Computed values

When PtSiS(201) in P2_13 is calculated with r²SCAN+D4 (remark: may be polar), the surface formation energy is 1.7 J/m². We ran r2SCAN meta-GGA on Cs2Hf2Ge3Ta2O16(110) in Cmm2 and found that its surface formation energy is 1.0 J/m². When the (100) surface of CsGaTe2 in C2/c is calculated with r²SCAN+rVV10, the surface formation energy is 0.3 J/m². We ran r²SCAN+rVV10 on the (001) surface of LiSrB2 in P4/mmm and found that its surface formation energy is 0.4 J/m². When Na2Ge3P3(40-1) in C2/m is calculated with r2SCAN meta-GGA, the surface formation energy is 0.4 J/m². When Nb5GeSb2(112) in I4/mcm is calculated with r²SCAN+rVV10, the surface formation energy is 1.8 J/m². We ran r2SCAN meta-GGA on PtGa(20-21) in P6_3/mmc and found that its surface formation energy is 1.3 J/m². We ran r²SCAN+rVV10 on the (10-17) surface of Sb4TeSe5 in R-3m and found that its surface formation energy is 0.3 J/m².